Computed values

- wurtzite GaN in P63mc, As on N's site next to Be on Ga's site, charge +1, atom: Be with 3 N at 1.68 to 1.74 Å and 1 As at 2.21 Å, part of the defect: DFT-r2SCAN ground-state q_Bader(Be) 1.68 e
- wurtzite BeO, O vacancy adjacent to F substituting for O, charge -1, atom: Be with 2 O at 1.80 Å and 4 Be at 2.11 to 2.21 Å, 1.1 Å from the defect: DFT-r2SCAN (remark: leaves out electrons in basins with no nucleus) ground-state q_Bader(Be) 1.45 e, Be Bader charge variation ΔQ with respect to the perfect lattice -0.27 e